Computed values

formula, symmetry, functional, calculated band gap [eV]
α-TiNBr, Pmmn, GW (G0W0@r2SCAN), 1.37